Relaxed structures from a DFT study of these cases:
- bulk polar (Pca21) Hf0.5Zr0.5O2; ordered alloy, stress-free
- bulk rock-salt TiN; stress-free
- a shorted capacitor of polar (Pca21) Hf0.5Zr0.5O2 (001) between Ti-ended TiN(111) electrodes; 8 cation planes thick, ordered alloy, rock-salt TiN strained to fit the film, abrupt single-domain model

They can include metastable forms, forms that only their symmetry keeps from distorting, and reference structures, such as a clean host or a free molecule. Many lattices were held, and may come from another functional. Learned potentials proposed many of the starting structures, and made any amorphous part.

A periodic stack of film and electrode (21 Hf, 30 N, 93 O, 6 Sc, 40 Ti and 21 Zr atoms), relaxed in r2SCAN+rVV10 with its third lattice vector free:
211
Lattice="5.2453 0 0 0.0046 15.1053 0 0.7372 -3.0399 29.9152" pbc="T T T"
Zr 2.6 12.531 0.033
O 0.826 1.451 0.712
O 3.488 5.898 0.69
O 0.857 6.518 0.735
O 3.448 0.803 0.804
O 3.51 10.937 0.797
O 0.869 11.48 0.777
O 4.094 3.452 1.036
O 1.458 3.882 1.055
O 4.122 8.511 1.109
O 1.473 13.907 1.105
O 1.485 8.893 1.212
O 4.147 13.568 1.182
Hf 0.2 2.487 2.397
Zr 2.825 4.862 2.391
Zr 2.834 -0.183 2.479
Hf 0.236 7.532 2.46
Zr 2.844 9.891 2.491
Hf 0.223 12.558 2.46
O 1.928 1.494 3.195
O 4.585 5.868 3.194
O 1.958 6.523 3.205
O 1.98 11.575 3.221
O 4.576 0.855 3.252
O 4.614 10.897 3.253
O 3.87 3.498 3.647
O 1.23 3.852 3.658
O 3.904 8.513 3.704
O 1.259 8.888 3.742
O 3.898 13.553 3.727
O 1.243 13.923 3.709
Hf 5.131 4.837 4.946
Hf 5.129 -0.193 4.989
Zr 2.508 2.486 4.953
Zr 2.515 7.515 4.995
Hf 5.142 9.87 5.006
Zr 2.521 12.558 5.007
O 3.378 0.794 5.712
O 0.764 1.474 5.741
O 3.391 5.821 5.7
O 0.755 6.505 5.731
O 3.388 10.857 5.723
O 0.765 11.543 5.757
O 4.101 3.468 6.218
O 1.455 3.853 6.221
O 4.097 8.5 6.257
O 1.457 8.881 6.266
O 4.101 13.544 6.264
O 1.455 13.924 6.256
Zr 2.841 -0.18 7.521
Hf 0.221 2.503 7.497
Zr 2.841 4.845 7.498
Hf 0.226 7.529 7.516
Zr 2.844 9.882 7.529
Hf 0.228 12.573 7.525
O 1.967 1.515 8.239
O 1.977 6.543 8.233
O 1.978 11.583 8.25
O 4.6 0.826 8.262
O 4.598 5.852 8.254
O 4.606 10.891 8.27
O 3.901 3.481 8.769
O 1.259 3.867 8.775
O 3.909 8.515 8.79
O 1.265 8.895 8.793
O 3.91 13.558 8.792
O 1.267 13.938 8.794
Hf 5.133 -0.195 10.049
Zr 2.51 2.493 10.042
Hf 5.13 4.836 10.033
Zr 2.516 7.525 10.053
Hf 5.143 9.87 10.05
Zr 2.523 12.567 10.057
O 3.378 0.797 10.768
O 0.753 1.485 10.796
O 3.382 5.821 10.764
O 0.747 6.513 10.79
O 3.396 10.866 10.777
O 0.766 11.548 10.808
O 4.089 3.478 11.312
O 1.443 3.853 11.32
O 4.1 8.509 11.319
O 1.456 8.889 11.32
O 4.102 13.549 11.325
O 1.458 13.928 11.321
Zr 2.846 -0.177 12.587
Hf 5.457 2.505 12.575
Zr 2.834 4.847 12.572
Hf 5.476 7.535 12.581
Zr 2.857 9.892 12.581
Hf 5.486 12.576 12.584
O 4.596 0.822 13.327
O 1.941 1.506 13.341
O 1.978 6.56 13.274
O 1.977 11.581 13.335
O 4.564 5.879 13.379
O 4.601 10.911 13.371
O 3.952 8.513 13.846
O 1.302 8.929 13.849
O 1.298 -1.145 13.855
O 3.896 3.459 13.851
O 1.249 3.896 13.877
O 3.946 13.538 13.855
Hf 5.082 -0.23 15.127
Zr 2.483 7.565 15.114
Hf 5.109 9.845 15.148
Zr 2.37 2.545 15.166
Hf 4.997 4.785 15.156
Zr 2.485 12.603 15.158
O 3.703 1.128 15.934
O 1.087 6.199 15.883
O 1.16 11.202 16.044
O 1.073 1.154 16.104
O 3.727 6.178 16.115
O 3.791 11.227 16.052
O 3.825 8.727 16.347
O 1.173 -1.383 16.353
O 3.81 -1.325 16.368
O 1.014 3.656 16.433
O 3.653 3.681 16.358
O 1.196 8.665 16.355
Sc 2.463 -0.02 17.342
Sc 4.926 2.246 17.306
Sc 2.316 5.093 17.28
Sc 5.118 7.366 17.331
Sc 2.494 10.018 17.294
Sc 5.106 12.412 17.292
O 3.301 1.476 18.664
O 0.711 5.877 18.655
O 3.237 4.414 18.903
Ti 1.468 -1.618 20.001
Ti 4.111 -0.051 19.98
Ti 1.569 1.406 20.01
Ti 4.179 5.9 19.997
Ti 1.487 7.421 19.987
Ti 4.093 8.959 19.99
Ti 1.451 10.476 20.021
Ti 4.075 11.989 20.022
Ti 4.075 2.903 20.052
Ti 1.494 4.466 20.062
N 4.981 -1.604 21.11
N 2.373 -0.098 21.126
N 5.003 1.412 21.131
N 2.371 5.93 21.136
N 5.004 7.448 21.114
N 2.361 8.959 21.1
N 4.961 10.472 21.096
N 2.337 11.991 21.104
N 2.349 2.915 21.167
N 4.981 4.419 21.165
Ti 3.218 -1.591 22.307
Ti 0.613 -0.092 22.308
Ti 0.62 2.916 22.343
Ti 0.613 5.946 22.349
Ti 3.246 7.442 22.291
Ti 0.609 8.952 22.293
Ti 3.229 10.474 22.293
Ti 0.605 11.984 22.317
Ti 3.247 1.4 22.359
Ti 3.25 4.427 22.352
N 1.477 -1.6 23.549
N 1.499 7.443 23.541
N 4.111 8.957 23.526
N 1.475 10.478 23.538
N 4.092 11.996 23.54
N 4.113 -0.099 23.562
N 1.494 1.407 23.573
N 4.115 2.916 23.583
N 1.485 4.423 23.585
N 4.115 5.932 23.563
Ti 4.987 -1.609 24.788
Ti 2.355 -0.102 24.819
Ti 4.979 1.404 24.835
Ti 2.366 2.924 24.838
Ti 2.38 5.929 24.803
Ti 4.976 7.441 24.787
Ti 2.36 8.975 24.755
Ti 4.958 10.487 24.76
Ti 2.354 11.988 24.78
Ti 4.99 4.422 24.85
N 3.26 7.465 25.942
N 0.642 8.958 25.921
N 3.212 10.472 25.942
N 3.212 -1.608 25.992
N 5.885 -0.088 26.009
N 5.847 2.925 26.031
N 3.232 4.428 26.021
N 5.852 5.933 26.017
N 5.822 11.996 25.979
N 3.26 1.392 26.054
Ti 1.54 7.445 27.037
Ti 4.151 8.966 27.01
Ti 1.467 10.491 27.046
Ti 1.42 -1.599 27.126
Ti 4.158 -0.152 27.108
Ti 1.517 1.436 27.103
Ti 4.021 11.973 27.099
Ti 4.117 2.913 27.152
Ti 1.508 4.431 27.174
Ti 4.056 5.961 27.155
O 5.055 7.545 28.223
O 2.43 8.993 28.206
O 4.965 -1.749 28.375
O 4.851 10.5 28.44
O 2.19 11.921 28.382
O 2.196 6.031 28.49
Zr 3.288 -0.606 29.836
Zr 3.268 4.461 29.845
Hf 5.832 11.958 29.808
Hf 5.911 1.882 29.868
Hf 5.947 6.821 29.911

A periodic stack of film and electrode (21 Hf, 30 N, 93 O, 6 Sc, 40 Ti and 21 Zr atoms), relaxed in r2SCAN+rVV10 with its third lattice vector free:
211
Lattice="5.2453 0 0 0.0046 15.1053 0 0.8098 -4.5005 29.9415" pbc="T T T"
Sc 2.595 2.528 0.024
Sc 2.505 7.645 0.014
Sc 5.166 5.083 0.057
O 3.462 6.003 0.648
O 3.689 1.02 0.703
O 0.856 6.736 0.74
O 1.14 1.294 0.931
O 4.087 11.229 0.954
O 1.497 13.636 0.981
O 4.107 3.592 1.097
O 1.446 3.922 1.059
O 4.054 8.608 1.13
O 1.492 9.268 1.157
O 4.166 13.795 1.176
Zr 2.729 0.017 2.215
Hf 0.19 2.569 2.338
Zr 2.805 4.967 2.304
Zr 2.944 10.011 2.44
Hf 0.234 7.65 2.452
Hf 5.308 12.695 2.459
O 1.852 11.639 3.014
O 4.47 1.019 3.241
O 4.569 6.029 3.199
O 1.947 6.636 3.203
O 1.868 1.52 3.308
O 4.469 11.152 3.477
O 1.174 3.923 3.632
O 3.762 13.74 3.621
O 1.124 13.995 3.631
O 3.813 3.658 3.654
O 3.909 8.664 3.712
O 1.254 9.012 3.73
Hf 5.092 -0.046 4.893
Zr 2.502 2.589 4.919
Hf 5.112 4.933 4.904
Zr 2.523 12.62 4.859
Zr 2.504 7.613 4.962
Hf 5.133 9.954 5.026
O 3.393 5.951 5.721
O 0.761 6.586 5.746
O 3.4 0.947 5.76
O 0.766 1.523 5.791
O 3.378 10.99 5.79
O 0.803 11.599 5.751
O 4.105 3.591 6.21
O 1.447 3.937 6.197
O 4.125 13.655 6.175
O 1.498 13.964 6.177
O 4.085 8.604 6.264
O 1.456 8.955 6.271
Zr 2.805 -0.096 7.441
Hf 0.215 12.668 7.443
Hf 5.434 2.577 7.473
Zr 2.812 4.929 7.458
Hf 0.211 7.613 7.491
Zr 2.817 9.996 7.514
O 4.526 0.956 8.315
O 1.923 1.563 8.261
O 4.553 5.985 8.287
O 1.931 6.599 8.282
O 4.582 11.014 8.286
O 1.929 11.649 8.284
O 3.858 3.599 8.742
O 1.224 3.935 8.744
O 3.863 13.662 8.748
O 1.21 -1.089 8.751
O 3.88 8.634 8.792
O 1.233 8.963 8.798
Hf 5.092 -0.105 10.012
Zr 2.513 2.535 10.002
Hf 5.136 4.936 9.983
Zr 2.524 7.615 10.018
Hf 5.134 9.979 10.016
Zr 2.502 12.67 10.016
O 0.724 1.558 10.768
O 3.426 5.974 10.814
O 3.406 10.988 10.811
O 0.785 11.608 10.816
O 3.403 0.928 10.893
O 0.799 6.555 10.874
O 4.096 3.605 11.239
O 4.079 -1.456 11.324
O 1.44 -1.1 11.303
O 1.456 3.923 11.283
O 4.138 8.621 11.335
O 1.495 8.956 11.336
Hf 5.425 2.6 12.495
Zr 2.827 4.939 12.513
Hf 5.466 12.642 12.535
Hf 5.507 7.635 12.563
Zr 2.874 9.986 12.565
Zr 2.795 -0.147 12.65
O 1.849 1.572 13.181
O 4.573 6.018 13.415
O 1.942 6.565 13.446
O 4.629 10.952 13.374
O 1.971 11.648 13.355
O 4.416 1.102 13.594
O 3.92 3.623 13.722
O 3.954 -1.576 13.845
O 1.157 -1.081 13.813
O 1.298 3.887 13.818
O 3.967 8.588 13.885
O 1.348 8.977 13.889
Zr 2.623 2.343 14.919
Hf 5.211 4.891 15.008
Zr 2.557 7.619 15.143
Hf 5.147 9.925 15.1
Zr 2.443 12.774 15.081
Hf 4.843 -0.145 15.16
O 1.003 1.259 15.975
O 3.83 11.276 16.036
O 3.962 3.759 16.14
O 1.261 6.182 16.106
O 1.188 11.291 16.081
O 3.893 6.268 16.154
O 1.002 -1.345 16.31
O 1.35 3.649 16.36
O 1.26 8.754 16.415
O 3.924 8.78 16.41
O 3.772 1.287 16.46
O 3.743 -1.37 16.575
Zr 2.268 0.049 17.205
Hf 5.166 2.62 17.4
Zr 2.61 4.976 17.408
Hf 5.237 7.371 17.365
Hf 5.133 12.326 17.405
Zr 2.59 10.082 17.509
O 0.879 1.308 18.701
O 3.453 2.982 18.664
O 0.807 10.717 18.659
O 3.456 11.967 18.683
O 0.774 -1.547 18.842
O 3.359 -0.042 18.943
Ti 1.746 2.999 19.979
Ti 4.267 4.49 19.952
Ti 1.623 6.047 19.976
Ti 4.222 7.508 20.046
Ti 1.577 9.085 20.034
Ti 4.303 10.515 20
Ti 4.249 -1.547 20.098
Ti 1.597 -0.046 20.126
Ti 4.242 1.472 20.063
Ti 1.68 12.049 20.061
N 5.163 2.986 21.116
N 2.519 4.513 21.126
N 5.132 6.015 21.088
N 2.473 7.546 21.087
N 5.101 9.025 21.144
N 5.143 -3.055 21.161
N 2.506 -1.54 21.207
N 5.111 -0.035 21.206
N 2.511 1.484 21.17
N 2.525 10.534 21.166
Ti 3.38 3.009 22.336
Ti 0.746 4.512 22.292
Ti 3.383 6.011 22.295
Ti 0.768 7.517 22.309
Ti 3.372 9.031 22.326
Ti 3.384 -3.059 22.365
Ti 0.77 -1.546 22.378
Ti 3.402 -0.021 22.367
Ti 0.771 1.496 22.35
Ti 0.739 10.545 22.354
N 1.636 -3.06 23.594
N 4.264 -1.546 23.595
N 1.638 -0.015 23.592
N 4.259 1.502 23.583
N 1.637 3.004 23.572
N 4.264 4.507 23.555
N 1.63 6.011 23.551
N 4.252 7.522 23.559
N 1.632 9.035 23.576
N 4.258 10.539 23.592
Ti 5.138 -3.061 24.838
Ti 2.509 -1.536 24.826
Ti 5.132 -0.017 24.822
Ti 2.503 1.495 24.845
Ti 5.124 2.99 24.825
Ti 2.517 4.507 24.781
Ti 5.118 6.018 24.795
Ti 2.504 7.519 24.797
Ti 5.131 9.041 24.799
Ti 2.516 10.546 24.831
N 3.386 -3.054 26.013
N 0.777 -1.536 26.029
N 3.395 -0.016 26.032
N 0.75 1.488 26.02
N 3.372 2.99 26.018
N 0.752 4.507 26.007
N 3.384 6.005 25.952
N 0.77 7.534 25.974
N 3.379 9.041 26.024
N 0.763 10.542 26.024
Ti 1.674 -3.05 27.126
Ti 4.276 -1.547 27.082
Ti 1.647 -0.018 27.101
Ti 4.172 4.534 27.141
Ti 1.676 6.043 27.101
Ti 4.259 7.481 27.076
Ti 4.283 1.484 27.15
Ti 1.632 3.026 27.155
Ti 1.59 9.001 27.156
Ti 4.286 10.528 27.166
O 5.13 6.052 28.228
O 2.544 7.492 28.34
O 2.38 4.515 28.405
O 5.065 9.023 28.415
Sc 5.994 5.24 29.87
Sc 3.8 8.167 29.895
Sc 0.838 10.53 29.923
